Computed values

According to GGA-PBEsol, a substitutional I impurity at the Se site in As2Li2Mg3Se in P4/mmm, no. 123 (1 out of 4) has a N(E) within ~0.4 eV of E_F of 0.163 states/eV per atom.
According to GGA-PBEsol, a sheet of BiBr3 has a calculated band gap of 3.0 eV.
At the PBE+D3(BJ) level, a sheet of WTeSe in C2/m (2 layers) shows a conduction-band effective mass of 0.49 m₀.
According to vdW-DF2, a neutral Si vacancy (next to 3 Pt, 5 Re and 1 Ru) in Re2RuPtSi2 in Pmn21 (24-atom cell) has a N(E) within ~0.4 eV of E_F of 0.584 states/eV per atom.
At the PET-MAD-S 1.6+D3(BJ) (machine-learned potential) level, CdHg4Te5 in R3m shows a lowest optical phonon frequency at Γ (imaginary shown as negative) of 12.67 cm^-1.
At the LDA level, a neutral O vacancy defect (site 4 of 8) in GaLiMo2O8 in P-1, no. 2 (vs. pure elements, 24 atoms/cell) (remark: doubtful: it includes the strain energy of another functional's geometry) shows a defect formation energy of 5.0 eV.
Experiment gives CdSe (P63mc) a band gap of 1.7 eV (bulk). According to GGA-PBEsol, CdSe in P63/mmc, no. 194 has a calculated band gap of 0.0 eV.
According to GGA-PBEsol, the (100) facet of BiBrCdS2 in C2/m, no. 12 (6.6 Å thick) has an E_vac − E_VBM of 4.9 eV.
At the GGA-PBE level, Hf2Si8TaZr in C222, no. 21 shows a density ρ of 7.449 g/cc, a mean nearest-neighbour distance of 2.611 Å, a unit-cell parameter a of 8.559 Å, a lattice constant b of 8.860 Å, a c lattice constant of 5.020 Å and a mean interatomic distance between zirconium and its 14 nearest neighbouring atoms of 2.965 Å.
According to optB88-vdW, Ta substituting for Nb in TiNbCuAl5 in P4/mmm (1 in 4) has a N(E) within ~0.4 eV of E_F of 0.691 states/eV per atom.
As measured, InTe (I4/mcm) has a formation enthalpy of -17.2 kcal/mol (298 K). According to revTPSS, InTe in I4/mcm, no. 140 (remark: doubtful: it includes the strain energy of another functional's geometry) has a ΔH_f of -0.3 eV per atom.
According to r²SCAN, HfTi2C3 in P-3m1 has a unit-cell parameter a of 3.145 Å and a c lattice constant of 7.671 Å.